First-principles data

r2SCAN gives Al segregated to the (21-31) twin boundary of hcp Ru (substitutional at a Ru site 0.9 Å from the GB plane, one solute per 0.93 nm²) (remark: this method missed its lab check) a segregation energy from a substitutional site in bulk Ru (negative if bound) of -0.59 eV.